Calculated properties

BiGa8As7 in No. 216 by r²SCAN+rVV10 (remark: with spin-orbit coupling) → energy relative to the most stable decomposition products 41 meV per atom
SnZnAg2TeS3 in No. 8 by hybrid DFT (HSE06) (remark: with spin-orbit coupling) → energy relative to the most stable decomposition products 51 meV per atom
SnWO4 in P213 by DFT (r2SCAN) (remark: with spin-orbit coupling) → energy relative to the most stable decomposition products 32 meV per atom
HgLi2GeO4 in No. 121 by r²SCAN+rVV10 (remark: with spin-orbit coupling) → energy relative to the most stable decomposition products 41 meV per atom
Cu2Bi3Sb3O14 in No. 166 by DFT (r2SCAN) (remark: with spin-orbit coupling) → energy relative to the most stable decomposition products 61 meV per atom
Bi2SnPd6 in No. 62 by r²SCAN+rVV10 (remark: with spin-orbit coupling) → energy relative to the most stable decomposition products 75 meV per atom
Pt3Te2 in No. 155 by DFT (r2SCAN) (remark: with spin-orbit coupling) → energy relative to the most stable decomposition products 77 meV per atom
CoAgF6 in No. 2 by DFT (r2SCAN) → energy relative to the most stable decomposition products -17 meV per atom
SnCdCuAgSe4 in No. 82 by DFT (r2SCAN) → energy relative to the most stable decomposition products 2 meV per atom, cohesion energy 3.09 eV atom⁻¹